First-principles data

Crystal & System & Theory & Intrinsic atomic orbital charge on Zr [e] & Mean intrinsic atomic orbital charge per H3SiO4 ligand [e] & Mean intrinsic atomic orbital charge per water ligand [e] & Intrinsic atomic orbital charge on the most positive H [e] \\
\hline
[Zr(H3SiO4)2(H2O)6]2+ (solvent: water) & dodecahedral, singlet, ligand bound by 2 O, protonated at O ×6; ligand, in any protonation state: silicate & ωB97M-V/SMD//B3LYP-D4 with no outer waters & 1.78 & -0.43 & 0.18 & 0.443 \\